First-principles data

crystal, theory, remark, ΔE_rxn (species adsorbed separately) [eV]
surface reaction CH₃(ads) + O(ads) → CH₂(ads) + OH(ads) on Ru(101̄5), optB88-vdW//rev-vdW-DF2, not checked against measurements, 0.37